Simulation summary

At the PBEsol level, Ti3Mo2 [No. 166] (remark: without LO-TO splitting) shows a highest zone-center phonon of 251 cm⁻¹.

According to PBEsol, InAl3As3Sb [No. 8] (remark: without LO-TO splitting) has a highest zone-center phonon of 354 cm⁻¹.

According to MACE-MPA-0 (machine-learned potential), Cr4Fe [No. 12] (remark: without LO-TO splitting) has a highest zone-center phonon of 277 cm⁻¹.

At the PET-OMat-S (machine-learned potential) level, MgIrP [No. 62] (remark: without LO-TO splitting) shows a highest zone-center phonon of 424 cm⁻¹.